DFT results

We ran mBEEF on a 2D sheet of monoclinic LiSO₃F (No. 12) (1 layer) (remark: doubtful: it includes the strain energy of another functional's geometry) and found that its formation energy per atom is -2.04 eV/atom.
We ran rVV10 on Fe2Te (P-3m1) and found that its formation energy per atom is 0.06 eV/atom.
When PdAg3 (P63/mmc) is calculated with r2SCAN-L (remark: doubtful: it includes the strain energy of another functional's geometry), the formation energy per atom is -0.06 eV/atom.
We ran r2SCAN meta-GGA on monoclinic RuFeP₄ (No. 10) and found that its formation energy per atom is -0.54 eV/atom.
We ran PET-OMat-S (machine-learned potential) on monoclinic MgAgInS₃ (No. 8) and found that its formation energy per atom is -0.76 eV/atom.
We ran DFT-LDA on orthorhombic Ta₅NbMo₆ (No. 71) (remark: doubtful: it includes the strain energy of another functional's geometry) and found that its formation energy per atom is -0.17 eV/atom.
When monoclinic Pb₃SSeTe (No. 11) is calculated with PET-MAD-S 1.6 (machine-learned potential), the formation energy per atom is -0.58 eV/atom.
When orthorhombic Ge₅SiC (No. 44) is calculated with optPBE-vdW, the formation energy per atom is 0.32 eV/atom.
When monoclinic AgRh₃Ni₄Pt (No. 8) is calculated with HSE06 hybrid DFT (remark: doubtful: the cell isn't fully relaxed), the formation energy per atom is -0.05 eV/atom.
When monoclinic Zr₂Ti₂As₄TeSe₃ (No. 5) is calculated with PET-OMAD-S (machine-learned potential), the formation energy per atom is -0.96 eV/atom.
We ran optB88-vdW on monoclinic Sc₆S₅ (No. 12) and found that its formation energy per atom is -2.01 eV/atom.
When rhombohedral Ca₃MgO₈ (No. 148) is calculated with DFT (PBEsol), the formation energy per atom is -1.96 eV/atom.
We ran BLYP on lacunar spinel V4GeSe8 (F-43m) (remark: doubtful: it includes the strain energy of another functional's geometry) and found that its formation energy per atom is -0.55 eV/atom.
We ran HSE06 hybrid DFT on hexagonal La₃Ag₂NiGa₃ (No. 189) and found that its formation energy per atom is -0.50 eV/atom.
We ran r2SCAN meta-GGA on MgHfPt2Sb2 (I-42d) and found that its formation energy per atom is -0.98 eV/atom.
We ran r2SCAN meta-GGA on monoclinic RbFeS₂ (No. 15) (remark: doubtful: it includes the strain energy of another functional's geometry) and found that its formation energy per atom is -0.87 eV/atom.
We ran HSE06 hybrid DFT on trigonal ZrMo₂Se₆ (No. 163) (remark: doubtful: it includes the strain energy of another functional's geometry) and found that its formation energy per atom is -0.71 eV/atom.
When CaAu5Ga2 (Immm) is calculated with rev-vdW-DF2 (remark: doubtful: it includes the strain energy of another functional's geometry), the formation energy per atom is -0.36 eV/atom.
When monoclinic Ca₄MoW₂SeO₁₆ (No. 3) is calculated with DFT (PBEsol), the formation energy per atom is -2.44 eV/atom.
When monoclinic Ru₄Co₃Ir₅ (No. 5) is calculated with r2SCAN+rVV10 (remark: doubtful: it includes the strain energy of another functional's geometry), the formation energy per atom is 0.06 eV/atom.
We ran DFT (PBEsol) on trigonal Au₇In₃ (No. 165) and found that its formation energy per atom is -0.16 eV/atom.
When tetragonal MgAg₂Cu (No. 139) is calculated with HSE06 hybrid DFT (remark: doubtful: it includes the strain energy of another functional's geometry), the formation energy per atom is -0.09 eV/atom.
When monoclinic InSb₃SeSTe₄ (No. 6) is calculated with rev-vdW-DF2, the formation energy per atom is -0.20 eV/atom.
When CdZn3S2Se2 (Amm2) is calculated with DFT (PBEsol), the formation energy per atom is -0.67 eV/atom.